Computed values

Within RPBE//r²SCAN+rVV10, the reaction O-Hf(C5H5)(NMe2)2* + H → O-Hf(C5H5)(NMe2)* + HNMe2 (ligand's removal by a hydrogen atom; following O-H* + HfCp(NMe2)3 → O-Hf(C5H5)(NMe2)2* + HNMe2; the grafted Hf is bonded to one O of the surface) on α-cristobalite SiO2(101) with 4.9 single Si-OH groups per nm² (slab model with a 1.63 nm² lateral cell) (remark: not checked against measurements; the surface has already gained unpaired spins) is found to have a reactant adsorption energy (negative if bound) of -0.30 eV.
The etch step (*Ge)2(*GeH)SiF + HF(g) → (*Ge)(*GeH)SiF2 + *GeH (HF breaking the Si-Ge back bond; Ge in place of three of the site's Si neighbours) on mono-H-terminated Si(100)-(2×1) (one H bonded to each dimer atom) (periodic surface cell, 1.18 nm² in area) was studied in RPBE//r²SCAN+rVV10 (remark: not checked against measurements), where its reactant adsorption energy before reaction (negative means binding) equals -0.06 eV and its energy change from the separated reactants to the product equals -0.24 eV.